H₃PO₄-induced Si–N bond breaking in water at the Si(OH)-NH vertex of a Si₄(NH)₆ cage that represents silicon nitride and carries H at its remaining vertices, plus 3 explicit H2O, etchant conc. 1 M, proceeding associatively by PBE0-D3(BJ)/SMD//B3LYP-D4 (remark: this method missed its lab check) -> Gibbs energy of the first intermediate relative to the separated reactants (adduct, 25 °C) -35.8 kJ/mol, Gibbs energy of the second intermediate relative to the separated reactants (adduct, 25 °C) -38.9 kJ/mol, Gibbs energy of the second transition state relative to the separated reactants (H transfer, 25 °C) -40.5 kJ/mol, Gibbs energy of the third intermediate relative to the separated reactants (adduct, 25 °C) -42.9 kJ/mol
aqueous wet-etch step in which two HF together break the Ga-N bond of the GaN model Ga(OH)₂(H₂O)-NHGa(OH)₂(H₂O), extra explicit H2O: 3, etchant: 1 mol/L, preassociated, pathway: metal binds incoming ligand first by ωB97M-V/SMD//B3LYP-D4 (remark: this method missed its lab check; includes the metal's uptake of water; the metal may hold too few waters; forms with a further bridge, which can be much lower, were left out) -> Gibbs energy of the first intermediate relative to the separated reactants (with the bond whole and a new group other than water on the metal, 25 °C) -42.9 kJ/mol, Gibbs energy of the second transition state relative to the separated reactants (Ga-F forms, 25 °C) -22.3 kJ/mol
HF₂⁻-mediated Si–Si scission of Si(SiH₃)(SnH₃)(OH)-SiH₃ (a cluster representing SiGeSn) in aqueous medium, plus 3 explicit H2O, etchant conc. 1 M, proceeding associatively by LC-ωPBE-D3(BJ)/SMD//B3LYP-D4 (remark: this method missed its lab check) -> Gibbs energy of the first intermediate relative to the separated reactants (adduct, 25 °C) 41.9 kJ/mol, Gibbs energy of the second intermediate relative to the separated reactants (with the bond broken and a new group on the center, 25 °C) 88.6 kJ/mol, Gibbs energy of the third transition state relative to the separated reactants (H transfer, 25 °C) 87.1 kJ/mol, Gibbs energy of the product complex relative to the separated reactants (25 °C) -70.9 kJ/mol